With DFT (PBE), we obtain for Ti (P6/mmm) a DOS within ~0.2 eV of EF of 0.984 states/eV per atom and an average band velocity magnitude at EF of 2.218 10⁵ m/s.
With DFT (PBE), we obtain for the (101) surface of CuAl2-type FeZr2 (10.4 Å slab) a DOS within ~0.2 eV of EF of 1.204 states/eV per atom.
Calculations on the (001) surface of HfP (Fm-3m) (7.9 Å film) with DFT (PBEsol) yield a DOS within ~0.2 eV of EF of 0.446 states/eV per atom.
With DFT (r2SCAN), we obtain for the (11-20) surface of InAg (P-6m2, no. 187) (8.1 Å slab) (remark: doubtful) a DOS within ~0.2 eV of EF of 0.250 states/eV per atom.
With DFT (r2SCAN), we obtain for TaSiAs (P4/nmm) a DOS within ~0.2 eV of EF of 0.235 states/eV per atom.
Calculations on the (110) surface of Heusler Rh2MnGe (Fm-3m, no. 225) (8.5 Å slab) with PW91 yield a DOS within ~0.2 eV of EF of 0.559 states/eV per atom, a spin polarisation near the Fermi level of 22.90 % and a maximum atom-resolved spin moment of 4.198 Bohr magnetons.
With DFT (PBE), we obtain for the (001) surface of β-FeB (4.0 Å slab) a DOS within ~0.2 eV of EF of 0.390 states/eV per atom, a spin polarisation near the Fermi level of -37.42 % and a maximum atom-resolved spin moment of 2.329 Bohr magnetons.
With DFT (PBE), we obtain for the (100) surface of In4CuLi (I422, no. 97) (6.7 Å slab) (remark: doubtful) a DOS within ~0.2 eV of EF of 0.394 states/eV per atom.
Calculations on an isolated sheet of NbLuSe6 (Pm, no. 6) (1 monolayer) with vdW-DF-C09 (remark: doubtful) yield a DOS within ~0.2 eV of EF of 0.228 states/eV per atom.
Calculations on a (001) slab of Sn2AgLi2 (approximately 10 Å thick, indexed in the unit cell of the ordered structure) with DFT (PBE) (remark: doubtful) yield a DOS within ~0.2 eV of EF of 0.524 states/eV per atom.
With DFT (r2SCAN), we obtain for the (110) surface of Hf3CN2 (I4/mmm, no. 139) (6.9 Å slab) a DOS within ~0.2 eV of EF of 0.215 states/eV per atom.
With PW91, we obtain for NiFeB2 (P2_1/m, no. 11) a DOS within ~0.2 eV of EF of 0.388 states/eV per atom.